DFT results

hcp-Zr symmetric tilt GB, GB plane (112̄5), tilt axis [11̄00] was studied in GGA-PBEsol (remark: not checked against measurements; the work of separation may be too high; may not be converged; may depend on the cell's size; the boundary is a wide layer), where its work of separation equals 3.32 J/m².
Within GGA-PBEsol, the (60-61) twin boundary in WC-type TaN (remark: not checked against measurements; a lower structure may exist) is found to have a work of separation of 4.04 J/m².